LuMgTiH7 (P-1, no. 2) by r²SCAN+rVV10 -> E_form -0.49 eV atom⁻¹
LaBiRuO5 (P-1, no. 2) by r²SCAN+rVV10 -> calculated smallest direct gap 0.65 eV
Pt2TeSe4 (P-1, no. 2), no spin by r²SCAN+rVV10 -> atomic volume 24.2 Å³ per atom
Mn2MoO6 (Pbcn, no. 60) by r²SCAN+U -> atomic volume 10.6 Å³ per atom
MnCu3Al4 (R-3m, no. 166), double counting: fixed, bands: pbesol, kelvin: 600 by PBEsol+DMFT at 600 K with a fixed double counting -> relative DMFT spectral weight of the magnetic ions at the poorer gap edge (taken as 0 for no gap or a gap set by a wide band) 0.00 %, DMFT average long-lived local moment per Mn atom 3.57 μ_B
FeAlRh2O6 (P-6m2, no. 187) by r²SCAN+U -> E_form -1.76 eV atom⁻¹
AgBi2SbO6 (P2_1/m, no. 11) by r²SCAN+rVV10 -> atomic volume 14.5 Å³ per atom
Zn2FeScO5 (P6_3/mmc, no. 194) by r²SCAN+U -> calculated E_gap 1.96 eV
BaIn2Pb2Sb2 (R-3m) by r2SCAN -> theoretical density 6.47 g/cm3, energy relative to the most stable decomposition products 70 meV/atom, cohesive energy Ec 2.91 eV atom⁻¹, density of states at the Fermi energy 0.03 per eV per atom
Y4O5 (P-1, no. 2) by r2SCAN -> theoretical density 4.81 g/cm3, energy relative to the most stable decomposition products 55 meV/atom, cohesive energy Ec 6.94 eV atom⁻¹, density of states at the Fermi energy 0.13 per eV per atom
Hf3Cr2GaN (Fd-3m, no. 227) by r2SCAN -> bulk modulus 146 GPa
MnPdPt2 (P4/mmm) by r2SCAN -> shear modulus μ 81 GPa, Young's modulus (Y) 213 GPa
Al2WO6 (Pbcn), start: r²SCAN by GW (G0W0@r²SCAN) -> calculated E_gap 4.53 eV
Au2RuMoO6 (C2) by r2SCAN -> max. atomic moment 1.05 μ_B, μ_0M_s 0.00 T, energetic preference for ferromagnetism over the lowest-lying alternative ordering -29 meV per magnetic atom
Y9C (Cmcm) by r2SCAN -> atomic volume 30.6 Å³ per atom
La2YRhO6 (C2/c) by r2SCAN -> magnetic moment per atom 0.00 Bohr magnetons per atom
PbMg2O4 (Pnma, no. 62) by r2SCAN -> magnetic moment per atom 0.00 Bohr magnetons per atom
CoPtGa2O6 (Pnnm, no. 58) by HSE06 -> atomic volume 10.6 Å³ per atom
MgCO3·5H2O (P-1, no. 2) by the RPA on the volume (on r²SCAN's orbitals) -> V0 (RPA) 8.14 Å³ per atom
K4CdSbP (R3m) by r2SCAN -> bulk modulus 15 GPa
Co2PdBi (P3, no. 143) by r²SCAN+rVV10 -> theoretical density 10.76 g/cm3, energy relative to the most stable decomposition products 97 meV/atom, cohesive energy Ec 4.30 eV atom⁻¹, density of states at the Fermi energy 0.60 per eV per atom
K4Mo2O7(O2) (Cm, no. 8) by r²SCAN+rVV10 -> E_form -2.10 eV atom⁻¹
NiAs-type MnO (P63/mmc) by r²SCAN+rVV10 -> bulk modulus 163 GPa [expt.: MnO (Fm-3m): bulk modulus 148 GPa (350 K, adiabatic)]
AuTaSbS5 (P-1, no. 2) by r²SCAN+rVV10 -> theoretical density 6.18 g/cm3, energy relative to the most stable decomposition products 73 meV/atom, cohesive energy Ec 4.31 eV atom⁻¹, density of states at the Fermi energy 0.13 per eV per atom